Computed values

| compound | case | theory | remark | surface excess energy per unit area relative to the parent crystal, averaged over both sides [J m⁻²] | E_rel (reference: bulk monoclinic P21/c) [meV per cation] | abs(E_vac(top face) − E_vac(bottom face)) [eV] |
|---|---|---|---|---|---|---|
| free-standing ZrO2 slab (parent phase: polar orthorhombic Pca21, orientation: (100), cation layers: 2) | polar direction c, at the film's own equilibrium in-plane lattice, areas of the bulk-truncated cell, no surface passivation | HSE06 on r2SCAN+rVV10 geometries | not checked against measurements; the film left that phase as it relaxed, and what it became depends on the search | 0.635 | 572.4 | 0.00 |